Formula; Space group; System; Functional; Remark; ΔE relative to the P2/m ordered structure (46% unlike pairs) [meV/atom]
Sc4PAsBi2; Cmmm; P2/m order with 62% unlike pairs; DFT-PBEsol; -; 119.2
K2SnHfSe4; P-1; -; DFT-r2SCAN; -; 141.9
Tl2YBiS4; P-1; -; DFT-HSE06; doubtful: it includes the strain energy of another functional's geometry; 197.5
Gd4SnPTe2; Imma; C2/m order with 62% unlike pairs; DFT-HSE06; doubtful: it includes the strain energy of another functional's geometry; 73.73
SnY4PTe2; Imma; C2/m order with 62% unlike pairs; HSEsol; doubtful: it includes the strain energy of another functional's geometry; 73.99
InTlNa2Br4; Imma; -; OFR2; doubtful: it includes the strain energy of another functional's geometry; 3.200